DFT results

compound, space group, functional, remark, ΔEf [eV per atom]
Hf₂CuGa₂, "P4/mbm, tetragonal", PET-OMAD-S (machine-learned potential), -, -0.5
BaCuAsS₄, "I4̄, tetragonal", WC, doubtful: it includes the strain energy of another functional's geometry, -0.7